Fe-Co-Ni compound Fe4Co3Ni9 (space group R-3m); EAM (force field); arithmetic mean of the Voigt and Reuss shear moduli: 65.88 GPa; polycrystalline Young's modulus (Hill): 173.8 GPa; elastic constant C11: 282.4 GPa; elastic constant C12: 113.0 GPa; elastic constant C13: 85.49 GPa; elastic constant C33: 307.5 GPa
FeCu4Pd4 (space group I4/mmm); SevenNet-0 (machine-learned potential); arithmetic mean of the Voigt and Reuss shear moduli: 35.00 GPa; polycrystalline Young's modulus (Hill): 96.71 GPa; elastic constant C11: 221.0 GPa; elastic constant C12: 75.60 GPa; elastic constant C13: 112.1 GPa; elastic constant C33: 182.9 GPa
platinum nickel antimonide (PtNiSb4) (space group P2/m); MACE-MPA-0 (machine-learned potential); arithmetic mean of the Voigt and Reuss shear moduli: 44.50 GPa; polycrystalline Young's modulus (Hill): 115.5 GPa; VRH Poisson's ratio: 0.298; vL (polycrystal): 4.162 km s⁻¹; transverse sound velocity vt of the polycrystalline aggregate: 2.232 km s⁻¹; Debye temperature ΘD from the average sound velocity: 261.1 K
ScAsO4 (space group Cmcm); SevenNet-l3i5 (machine-learned potential); arithmetic mean of the Voigt and Reuss shear moduli: 45.14 GPa; polycrystalline Young's modulus (Hill): 112.9 GPa; ω_max(Γ) of the simulation cell: 874.5 cm^-1; VRH Poisson's ratio: 0.251; vL (polycrystal): 5.976 km s⁻¹; transverse sound velocity vt of the polycrystalline aggregate: 3.448 km s⁻¹
lanthanum tin selenide (LaSnSe) (space group I4/mmm); PET-OMAD-S (machine-learned potential); arithmetic mean of the Voigt and Reuss shear moduli: 27.49 GPa; polycrystalline Young's modulus (Hill): 70.45 GPa; elastic constant C11: 109.8 GPa; elastic constant C12: 56.47 GPa; elastic constant C13: 25.34 GPa; elastic constant C33: 71.94 GPa
hafnium tantalum carbide (Hf4Ta3C7) (space group C2/m); PET-MAD-S 1.6 (machine-learned potential); arithmetic mean of the Voigt and Reuss shear moduli: 157.3 GPa; polycrystalline Young's modulus (Hill): 385.5 GPa; ω_max(Γ) of the simulation cell: 641.2 cm^-1; VRH Poisson's ratio: 0.225; vL (polycrystal): 5.740 km s⁻¹; transverse sound velocity vt of the polycrystalline aggregate: 3.418 km s⁻¹
calcium iridium nickel phosphide (CaIrNiP2) (space group I-4m2); PET-OMat-S (machine-learned potential); arithmetic mean of the Voigt and Reuss shear moduli: 44.11 GPa; polycrystalline Young's modulus (Hill): 118.0 GPa; elastic constant C11: 200.9 GPa; elastic constant C12: 59.04 GPa; elastic constant C13: 92.74 GPa; elastic constant C33: 203.2 GPa
DyBa2SbS6 (space group Fm-3m); MACE-MPA-0 (machine-learned potential); arithmetic mean of the Voigt and Reuss shear moduli: 29.72 GPa; polycrystalline Young's modulus (Hill): 77.33 GPa; elastic constant C11: 124.2 GPa; elastic constant C12: 35.13 GPa; elastic constant C44: 22.55 GPa; ω_max(Γ) of the simulation cell: 381.8 cm^-1
InCuTeS (space group Cc); PET-OMat-S (machine-learned potential); arithmetic mean of the Voigt and Reuss shear moduli: 21.28 GPa; polycrystalline Young's modulus (Hill): 56.17 GPa; ω_max(Γ) of the simulation cell: 272.7 cm^-1; ΔE_mix vs. I-42d CuInS2 and I-42d CuInTe2: 23.09 meV/atom; VRH Poisson's ratio: 0.320; vL (polycrystal): 3.862 km s⁻¹
Al2Ga2PAs3 (space group Pmm2); GAM; arithmetic mean of the Voigt and Reuss shear moduli: 44.22 GPa; polycrystalline Young's modulus (Hill): 107.3 GPa; VRH Poisson's ratio: 0.214; empirical Vickers hardness estimate: 6.677 GPa; vL (polycrystal): 5.514 km s⁻¹; transverse sound velocity vt of the polycrystalline aggregate: 3.327 km s⁻¹
magnesium iridium germanide (MgIrGe) (space group P-62m); DFT (PBEsol); arithmetic mean of the Voigt and Reuss shear moduli: 56.60 GPa; polycrystalline Young's modulus (Hill): 151.2 GPa; elastic constant C11: 269.0 GPa; elastic constant C12: 127.4 GPa; elastic constant C13: 108.0 GPa; elastic constant C33: 188.3 GPa
Hf-Zr-Ta-Fe compound Hf2ZrTaFe8 (space group P3m1); SevenNet-0 (machine-learned potential); arithmetic mean of the Voigt and Reuss shear moduli: 51.34 GPa; polycrystalline Young's modulus (Hill): 137.9 GPa; elastic constant C11: 217.9 GPa; elastic constant C12: 108.4 GPa; elastic constant C13: 112.1 GPa; elastic constant C33: 221.5 GPa
Cu-Ni-Al compound CuNiAl12 (space group R-3); PET-OMat-S (machine-learned potential); arithmetic mean of the Voigt and Reuss shear moduli: 27.67 GPa; polycrystalline Young's modulus (Hill): 75.35 GPa; elastic constant C11: 123.6 GPa; elastic constant C12: 74.75 GPa; elastic constant C13: 73.40 GPa; elastic constant C33: 125.4 GPa
CsRbCd2P2 (space group P-3m1); PET-MAD-S 1.6 (machine-learned potential); arithmetic mean of the Voigt and Reuss shear moduli: 21.89 GPa; polycrystalline Young's modulus (Hill): 53.52 GPa; elastic constant C11: 87.14 GPa; elastic constant C12: 25.72 GPa; elastic constant C13: 11.13 GPa; elastic constant C33: 42.26 GPa
In2Mg4AsPN8 (space group Pm); DFT (r2SCAN); arithmetic mean of the Voigt and Reuss shear moduli: 79.65 GPa; polycrystalline Young's modulus (Hill): 203.5 GPa; ΔE_mix vs. Pmn21 Mg2InPN4 and Pmn21 Mg2InAsN4: 4.419 meV/atom; VRH Poisson's ratio: 0.277; vL (polycrystal): 7.503 km s⁻¹; transverse sound velocity vt of the polycrystalline aggregate: 4.165 km s⁻¹
Ca8Pd5AuZn2 (space group Fmm2); MACE-MPA-0 (machine-learned potential); arithmetic mean of the Voigt and Reuss shear moduli: 20.47 GPa; polycrystalline Young's modulus (Hill): 52.85 GPa; ω_max(Γ) of the simulation cell: 178.6 cm^-1; ΔE_mix vs. Pmm2 Ca4Au3Zn and Pmm2 Ca4Pd3Zn: -4.587 meV/atom; VRH Poisson's ratio: 0.291; vL (polycrystal): 3.755 km s⁻¹